DFT results

Compound; System; Method; Remark; Result
GaN(10-10) terminated by one OH per surface Ga atom and one H per surface N atom; recoil ejection of NH from the surface, 8.318 eV center-of-mass recoil of NH along the outward normal, with its N atom 2.22 Å below the highest atom and 3 N-Ga bonds to the substrate, cell area 0.99 nm², T = 0 K, one trajectory; r2SCAN molecular dynamics; -; "rise in potential energy 5.36 fs into the simulation 1.56 eV; rise in potential energy 11.88 fs into the simulation 4.74 eV; rise in potential energy 20.65 fs into the simulation 6.14 eV; rise in potential energy 36.99 fs into the simulation 6.73 eV; rise in potential energy 55.36 fs into the simulation 6.89 eV; rise in potential energy 80.17 fs into the simulation 7.35 eV"
β-Si3N4(0001) with a density of 6.0 nm⁻² F and 6.0 nm⁻² NH; one impact of a neutral 50 eV Ar atom, normal incidence at 0 K, aimed 0.1 Å off the highest Si, the path missing an F 1.1 Å above the top by 0.93 Å and an Si 0.1 Å below the top by 0.10 Å, z measured downward from the host's highest atom, negative above it; r2SCAN molecular dynamics; one trajectory, not a mean; "rise in potential energy 26.1 fs into the simulation 20.28 eV; rise in potential energy 39.7 fs into the simulation 23.71 eV; rise in potential energy 58.6 fs into the simulation 28.89 eV; rise in potential energy 76.5 fs into the simulation 27.54 eV; rise in potential energy 93.5 fs into the simulation 25.58 eV; rise in potential energy 110.2 fs into the simulation 21.59 eV"